First-principles data

bilayer nickelate La326 by r2SCAN+U => Pugh ratio (K/G) 2.34, longitudinal speed of sound 5.71 km/s, transverse speed of sound 2.98 km/s, average sound velocity 3.33 km/s, Debye temperature 411 K, minimal lattice thermal conductivity (k_min) 1.1 W/(m·K)
trigonal Mn2 O6 Zn1 in #162 by r2SCAN+U => Pugh ratio (K/G) 3.77, transverse speed of sound 2.88 km/s, average sound velocity 3.25 km/s, Debye temperature 453 K
monoclinic Co3 O8 Te1 in #12 by r2SCAN+U+rVV10 => Pugh ratio (K/G) 1.48, longitudinal speed of sound 5.31 km/s, transverse speed of sound 3.16 km/s, average sound velocity 3.50 km/s, Debye temperature 475 K, minimal lattice thermal conductivity (k_min) 1.3 W/(m·K)
tetragonal Hf2 Sc1 Zn1 in #139 by r²SCAN (remark: metallic, and in good metals electrons carry most of the heat) => Pugh ratio (K/G) 1.54, longitudinal speed of sound 4.28 km/s, transverse speed of sound 2.52 km/s, average sound velocity 2.80 km/s, Debye temperature 305 K, minimal lattice thermal conductivity (k_min) 0.69 W/(m·K)
Ti3NbIn2N2 in P3m1 by r²SCAN (remark: metallic, and in good metals electrons carry most of the heat) => Pugh ratio (K/G) 1.64, longitudinal speed of sound 6.38 km/s, transverse speed of sound 3.70 km/s, average sound velocity 4.11 km/s, Debye temperature 501 K, minimal lattice thermal conductivity (k_min) 1.3 W/(m·K)
tetragonal La2 Pt3 Rh1 Si4 in #115 by r²SCAN (remark: metallic, and in good metals electrons carry most of the heat) => Pugh ratio (K/G) 2.42, longitudinal speed of sound 4.87 km/s, transverse speed of sound 2.51 km/s, average sound velocity 2.82 km/s, Debye temperature 320 K, minimal lattice thermal conductivity (k_min) 0.80 W/(m·K)
tetragonal Ga3 Ge1 La2 Zn4 in #115 by r²SCAN => Pugh ratio (K/G) 2.31
LaNi2GeSb in P4/nmm by r²SCAN => Pugh ratio (K/G) 3.16, transverse speed of sound 2.11 km/s, average sound velocity 2.37 km/s, Debye temperature 266 K
hexagonal Al1 Sc5 Sn3 in #193 by r²SCAN (remark: metallic, and in good metals electrons carry most of the heat) => Pugh ratio (K/G) 1.74, longitudinal speed of sound 5.16 km/s, transverse speed of sound 2.94 km/s, average sound velocity 3.27 km/s, Debye temperature 347 K, minimal lattice thermal conductivity (k_min) 0.78 W/(m·K)
tetragonal As1 Pd2 Sb1 Sr1 in #129 by r²SCAN => Pugh ratio (K/G) 4.34
Ca2PdZn4Ga3 in P-4m2 by r²SCAN => Pugh ratio (K/G) 3.54
rhombohedral Mn1 Ru3 Y2 in #166 by r²SCAN => Pugh ratio (K/G) 4.85
DyVO3 in P21/c by r2SCAN+U => Pugh ratio (K/G) 2.13, longitudinal speed of sound 6.53 km/s, transverse speed of sound 3.51 km/s, average sound velocity 3.92 km/s, Debye temperature 522 K, minimal lattice thermal conductivity (k_min) 1.5 W/(m·K)
cubic In1 Mg1 Ni1 Rh1 in #216 by r²SCAN => Pugh ratio (K/G) 3.14
rhombohedral La3 Se6 Y2 in #166 by r2SCAN+rVV10 => Pugh ratio (K/G) 2.16, longitudinal speed of sound 3.49 km/s, transverse speed of sound 1.87 km/s, average sound velocity 2.09 km/s
LaCo2Ge in P63/mmc by r²SCAN => Pugh ratio (K/G) 2.62
tetragonal B1 Cr1 Zr1 in #129 by r²SCAN => Pugh ratio (K/G) 2.12
tetragonal La2 Ni1 Sb4 in #115 by r2SCAN+rVV10 => Pugh ratio (K/G) 2.75, transverse speed of sound 1.90 km/s, average sound velocity 2.13 km/s, Debye temperature 211 K
orthorhombic Al1 Ca8 Zn2 in #71 by r²SCAN => Pugh ratio (K/G) 1.86
orthorhombic Mg7 Rh2 Sn2 in #71 by r²SCAN => Pugh ratio (K/G) 2.72
tetragonal Ga1 Pd2 Sn1 Sr1 in #129 by r²SCAN => Pugh ratio (K/G) 5.95, longitudinal speed of sound 3.68 km/s, transverse speed of sound 1.36 km/s, average sound velocity 1.55 km/s
hexagonal Au1 O2 Pd1 in #194 by r²SCAN (remark: metallic, and in good metals electrons carry most of the heat) => Pugh ratio (K/G) 5.98, transverse speed of sound 1.61 km/s, average sound velocity 1.82 km/s, Debye temperature 228 K, minimal lattice thermal conductivity (k_min) 0.74 W/(m·K)
La2YPd4Ge3 in P-4m2 by r²SCAN => Pugh ratio (K/G) 5.04
tetragonal Ir3 Rh1 Y4 in #123 by r²SCAN (remark: metallic, and in good metals electrons carry most of the heat) => Pugh ratio (K/G) 2.97, longitudinal speed of sound 4.22 km/s, transverse speed of sound 2.03 km/s, average sound velocity 2.29 km/s, Debye temperature 251 K, minimal lattice thermal conductivity (k_min) 0.63 W/(m·K)